N12 run on TiCu2BaS4 (space group I222) (remark: without LO-TO splitting) finished: top optical phonon = 415 cm⁻¹
SevenNet-l3i5 (machine-learned potential) run on RuWTi2N4 (space group P-6m2) (remark: without LO-TO splitting) finished: top optical phonon = 669 cm⁻¹
rVV10 run on C5FeS5 (space group C2/c), at a pressure of 6 GPa (remark: without LO-TO splitting) finished: top optical phonon = 1383 cm⁻¹
PET-OMat-S+D3(BJ) (machine-learned potential) run on SbGa3Se6 (space group P21/m) (remark: without LO-TO splitting) finished: top optical phonon = 269 cm⁻¹
PBEsol run on AuYO2 (space group P63/mmc) (remark: without LO-TO splitting) finished: top optical phonon = 684 cm⁻¹
rVV10 run on C10H6S2 (space group P-1), at a pressure of 1 GPa (remark: without LO-TO splitting) finished: top optical phonon = 3176 cm⁻¹
PET-MAD-S 1.6+D3(BJ) (machine-learned potential) run on ordered Hg0.25Zn0.75S0.75Te0.25 (space group P3m1) (remark: without LO-TO splitting) finished: top optical phonon = 328 cm⁻¹
PET-OMat-S (machine-learned potential) run on Ga3FeLa (space group I4mm) (remark: doubtful: it relaxed to a cell whose proportions differ from the given one's by over 8%; without LO-TO splitting) finished: top optical phonon = 253 cm⁻¹
PET-MAD-S 1.6 (machine-learned potential) run on SnCdPb2S4 (space group Cmmm) (remark: without LO-TO splitting) finished: top optical phonon = 260 cm⁻¹
HSE06 run on Ni2IrTa (space group P4/mmm) (remark: without LO-TO splitting) finished: top optical phonon = 245 cm⁻¹
SevenNet-l3i5 (machine-learned potential) run on KCsTeF6 (space group P312) (remark: without LO-TO splitting) finished: top optical phonon = 468 cm⁻¹
vdW-DF run on ordered Mo0.5W0.5O3 (space group P4mm), under biaxial strain of -3% in the (001) plane (remark: without LO-TO splitting) finished: top optical phonon = 1035 cm⁻¹
GFN1-xTB (tight binding) run on TiS2, 2D sheet (remark: without LO-TO splitting) finished: top optical phonon = 306 cm⁻¹
r2SCAN+D3(BJ) run on Ti3Se2Te4 (space group P-3m1) (remark: without LO-TO splitting) finished: top optical phonon = 295 cm⁻¹
PBEsol run on Nb10PdPt (space group C2/m) (remark: without LO-TO splitting) finished: top optical phonon = 243 cm⁻¹
SevenNet-0 (machine-learned potential) run on CsBaH3 (space group Pm-3m) (remark: without LO-TO splitting) finished: top optical phonon = 699 cm⁻¹
GAM run on AlIrSrO6 (space group P-31c) (remark: without LO-TO splitting) finished: top optical phonon = 693 cm⁻¹
PET-OMat-S (machine-learned potential) run on NbTaCrN3 (space group P3m1) (remark: without LO-TO splitting) finished: top optical phonon = 541 cm⁻¹
PET-OMAD-S (machine-learned potential) run on Au2Ge3 (space group P63/mmc) (remark: without LO-TO splitting) finished: top optical phonon = 173 cm⁻¹
SevenNet-0+D3(BJ) (machine-learned potential) run on LiScSn2O6 (space group R3) (remark: without LO-TO splitting) finished: top optical phonon = 667 cm⁻¹
PBEsol run on Sn2BiNi4Sb (space group I4/mmm) (remark: without LO-TO splitting) finished: top optical phonon = 204 cm⁻¹
PBEsol run on PdRbCsC2 (space group P3m1) (remark: without LO-TO splitting) finished: top optical phonon = 1826 cm⁻¹
PET-OMat-S (machine-learned potential) run on Pb2SnZnSe4 (space group Pm) (remark: without LO-TO splitting) finished: top optical phonon = 197 cm⁻¹
MACE-MPA-0 (machine-learned potential) run on CuNpAsO (space group P4/nmm) (remark: without LO-TO splitting) finished: top optical phonon = 386 cm⁻¹
PET-OMat-S (machine-learned potential) run on Mo3W2Nb4 (space group P-3m1) (remark: without LO-TO splitting) finished: top optical phonon = 237 cm⁻¹
PBEsol run on BiGaSeO6 (space group P312) (remark: without LO-TO splitting) finished: top optical phonon = 669 cm⁻¹
PET-OMAD-S (machine-learned potential) run on CaHg2Ge (space group Fm-3m) (remark: without LO-TO splitting) finished: top optical phonon = 168 cm⁻¹
PBEsol run on ordered CoRuGe0.5Si0.5 (space group P4mm) (remark: without LO-TO splitting) finished: top optical phonon = 392 cm⁻¹
PET-MAD-S 1.6+D3(BJ) (machine-learned potential) run on ordered BiSbTe1.5S1.5 (space group Pm) (remark: without LO-TO splitting) finished: top optical phonon = 248 cm⁻¹
HSE06 run on CdPd7 (space group Fm-3m) (remark: without LO-TO splitting) finished: top optical phonon = 215 cm⁻¹
EAM (force field) run on CuAg7 (space group C2/m) (remark: without LO-TO splitting) finished: top optical phonon = 182 cm⁻¹
PET-OMAD-S (machine-learned potential) run on RuPt (space group P4/mmm), +1.12% shear strain between [001] and [100] (remark: without LO-TO splitting) finished: top optical phonon = 207 cm⁻¹